Computed values

| Crystal | Space group | Case | Method | Result |
|---|---|---|---|---|
| Hf7C3 | R-3m | - | MS-B86bl | density of states within about 0.4 eV of the Fermi energy 0.575 states/eV per atom |
| TaIr3Al2 | P4/mmm, tetragonal | - | MS-B86bl | density of states within about 0.4 eV of the Fermi energy 0.296 states/eV per atom |
| Hf3Zr2CN4 | I4mm, tetragonal | substitutional phosphorus impurity at the carbon site (P_C), 1-in-5 replacement | PET-OMat-S (machine-learned potential) | substitutional energy 1.6 eV |
| Hf2CrSi2(100) surface | P4/mbm, tetragonal | t_film = 9.6 Å | DFT-PBEsol | net spin moment 0.3 μB/atom |
| ThSi2-type yttrium disilicide | - | substitutional scandium impurity at the yttrium site (Sc_Y), 1-in-10 replacement | DFT (LDA) | density of states within about 0.4 eV of the Fermi energy 0.432 states/eV per atom |
| cubic perovskite strontium metasilicate | - | - | revTPSS | computed largest energy gap near the Fermi level 3.144 eV; computed E_LUMO − E_HOMO 3.144 eV |
| Ti4TaN4 | I4/m | neutral N vacancy, 36-atom cell, from the pure elements | PET-MAD-S 1.6 (machine-learned potential) | defect formation enthalpy ΔHf 3.4 eV |
| Ti7Al | Fm-3m, cubic | neutral titanium vacancy defect (Vac_Ti) (next to 2 Al and 10 Ti), 32-site supercell | TM | density of states within about 0.4 eV of the Fermi energy 1.438 states/eV per atom |